Computed values

Ge5HfN8 (I-4, no. 82); LDA; electron band mass 0.25 m_e